Calculated properties

ωB97X-D3(BJ) gives the silyl-transfer reaction CuCl + SiHCl3 → Cu(SiCl3) + HCl in the gas phase a bond length r(Cu–Cl) (reactant 1, reacting bond) of 2.08 angstrom, a Mayer bond order (MBO) of the reactive Cu–Cl bond in the first reactant of 0.94, an atomic charge of Cu in the first reactant from Hirshfeld population analysis of 0.42 e, a H–Si bond length (reacting bond, second reactant) of 1.47 angstrom and a Mayer bond order of the second reactant's reacting hydrogen–silicon bond of 0.94.
ωB97X-D3(BJ) predicts that the gas-phase ligand exchange Cu(iPr-amd) + SiH2Cl2 → CuCl + SiH2ClN(C(CH3)(NCH(CH3)2))(CH(CH3)2) (iPr-amd: N,N'-diisopropylacetamidinate) has a distance between the newly bonded Cu and Cl atoms in the first product of 2.08 angstrom, a Mayer bond order of the new Cu-Cl bond in the first product of 0.94, a charge on Cu in the first product from Hirshfeld population analysis of 0.42 e, a distance between the newly bonded Si and N atoms in the second product of 1.81 angstrom, a BO_Mayer(Si–N) of the new bond in product 2 of 1.38 and a Hirshfeld charge on Si in the second product of 0.32 e.
ωB97X-D3(BJ) predicts that an intermediate in the gas-phase exchange of ligands between CuCl and Al(CH3)3 to give Cu(CH3) and Al(CH3)2Cl (singlet state, old and new bonds both present) has a Cu–Cl separation for the bond that undergoes scission in the reaction of 2.22 angstrom, a Cu–Cl Mayer BO (bond cleaved in the reaction) of 0.59, an Al–C separation for the bond that undergoes scission in the reaction of 2.30 angstrom, an Al–C Mayer BO (bond cleaved in the reaction) of 0.44, a copper–carbon distance for the bond that the reaction forms of 2.00 angstrom and a Mayer bond order of the new Cu–C bond made by the reaction of 0.71.
ωB97X-D3(BJ) predicts that gaseous CuCl(NMe3) (name: chloro(trimethylamine)copper) has an internuclear separation R(Cu–Cl) of 2.090 angstrom, an internuclear separation R(Cu–N) of 1.965 angstrom and a θ_Cl-Cu-N of 180 deg.
ωB97X-D3(BJ) predicts that gaseous CuCl(py) (name: chloro(pyridine)copper) has an internuclear separation R(Cu–Cl) of 2.092 angstrom, an internuclear separation R(Cu–N) of 1.923 angstrom and a θ_Cl-Cu-N of 180 deg.
ωB97X-D3(BJ) gives the gas-phase protolysis CuCl + CH3CH(CH3)OH → Cu(CH3CH(CH3)O) + HCl a bond length r(Cu–Cl) (reactant 1, reacting bond) of 2.08 angstrom, a Mayer bond order (MBO) of the reactive Cu–Cl bond in the first reactant of 0.94, an atomic charge of Cu in the first reactant from Hirshfeld population analysis of 0.42 e, a H–O bond length (reacting bond, second reactant) of 0.96 angstrom and a Mayer bond order of the second reactant's reacting hydrogen–oxygen bond of 0.98.
ωB97X-D3(BJ) predicts that the gas-phase ligand exchange CuCl + Zn(C2H5)2 → Cu(C2H5) + Zn(C2H5)Cl has a bond length r(Cu–Cl) (reactant 1, reacting bond) of 2.08 angstrom, a Mayer bond order (MBO) of the reactive Cu–Cl bond in the first reactant of 0.94, an atomic charge of Cu in the first reactant from Hirshfeld population analysis of 0.42 e, a Zn–C bond length (reacting bond, second reactant) of 1.96 angstrom, a Mayer bond order of the second reactant's reacting zinc–carbon bond of 0.97 and a Zn Hirshfeld charge (reactant 2) of 0.48 e.
ωB97X-D3(BJ) predicts that gaseous CuCl(C2H4)⁻ (doublet, anion of: chloro(ethylene)copper) has an internuclear separation R(Cu–Cl) of 2.177 angstrom, a length of the shortest bond between central Cu and ligand C of 1.972 angstrom, a center-to-ligand d_max(Cu–C) of 2.523 angstrom and a C2H4-Cu-Cl angle of 157 degrees.
ωB97X-D3(BJ) predicts that the TS of the ligand exchange CuCl(g) + Al(C2H5)3(g) → Cu(C2H5)(g) + Al(C2H5)2Cl(g) (singlet channel, step 2 out of 2) has a Cu–Cl separation for the bond that undergoes scission in the reaction of 3.15 angstrom, a Cu–Cl Mayer BO (bond cleaved in the reaction) of 0.04, an Al–C separation for the bond that undergoes scission in the reaction of 2.23 angstrom, an Al–C Mayer BO (bond cleaved in the reaction) of 0.42, a copper–carbon distance for the bond that the reaction forms of 2.02 angstrom and a Mayer bond order of the new Cu–C bond made by the reaction of 0.71.
ωB97X-D3(BJ) predicts that the gas-phase ligand exchange CuCl + SiH3N(CH3)2 → Cu(N(CH3)2) + SiH3Cl has a bond length r(Cu–Cl) (reactant 1, reacting bond) of 2.08 angstrom, a Mayer bond order (MBO) of the reactive Cu–Cl bond in the first reactant of 0.94, an atomic charge of Cu in the first reactant from Hirshfeld population analysis of 0.42 e, a Si–N bond length (reacting bond, second reactant) of 1.72 angstrom, a Mayer bond order of the second reactant's reacting silicon–nitrogen bond of 1.11 and a Si Hirshfeld charge (reactant 2) of 0.34 e.
ωB97X-D3(BJ) predicts that the transition state of the gas-phase ligand exchange CuCl + SiH2Cl2 → CuH + SiHCl3 (singlet path) has a distance between the Cu and Cl atoms of the bond being broken of 2.12 angstrom, a Cu–Cl Mayer BO (bond being broken) of 0.74, a distance between the Si and H atoms of the bond being broken of 2.59 angstrom, a Si–H Mayer BO (bond being broken) of 0.11, a length of the developing copper–hydrogen bond of 1.48 angstrom and a Mayer bond order of the developing copper–hydrogen bond of 0.82.
ωB97X-D3(BJ) predicts that gaseous CuCl(SMe2) (name: chloro(dimethyl sulfide)copper) has an internuclear separation R(Cu–Cl) of 2.097 angstrom, an internuclear separation R(Cu–S) of 2.179 angstrom and a θ_Cl-Cu-S of 178 deg.
ωB97X-D3(BJ) predicts that the bimolecular gas-phase exchange CuCl + Al(CH3)3 → Cu(CH3) + Al(CH3)2Cl has a bond length r(Cu–Cl) (reactant 1, reacting bond) of 2.08 angstrom, a Mayer bond order (MBO) of the reactive Cu–Cl bond in the first reactant of 0.94, an atomic charge of Cu in the first reactant from Hirshfeld population analysis of 0.42 e, an Al–C bond length (reacting bond, second reactant) of 1.96 angstrom, a Mayer bond order of the second reactant's reacting aluminum–carbon bond of 1.05 and an Al Hirshfeld charge (reactant 2) of 0.59 e.
ωB97X-D3(BJ) gives the prereaction complex for the ligand exchange CuCl(g) + SiH2Cl2(g) → CuH(g) + SiHCl3(g) (spin singlet) a Cu–Cl separation for the bond that undergoes scission in the reaction of 2.08 angstrom, a Cu–Cl Mayer BO (bond cleaved in the reaction) of 0.96, a Si–H separation for the bond that undergoes scission in the reaction of 1.47 angstrom, a Si–H Mayer BO (bond cleaved in the reaction) of 0.95, a copper–hydrogen distance for the bond that the reaction forms of 3.01 angstrom and a Mayer bond order of the new Cu–H bond made by the reaction of 0.00.